Simulation summary

Cr3Se4 in R-3 was studied in SevenNet-0 (machine-learned potential), where its volume per atom equals 22 Å3/atom.

Within r2SCAN-L, orthorhombic MnCrV6 in #65 (at 5 GPa) is found to have a calculated energy gap of 0.0 eV.

Within WC, cubic VTiO3 in #221 (remark: not the ground state) is found to have a density of electronic states g(E) within roughly 0.2 eV on either side of the Fermi level of 0.749 states/eV per atom, an electron spin polarization in an energy window around E_F of 99.54 % and a maximum spin magnetic moment on a single atom of 2.620 μ_B.

Within HSE12s, Hf2TiSe3Te3 in P3m1 is found to have a calculated energy gap of 0.0 eV.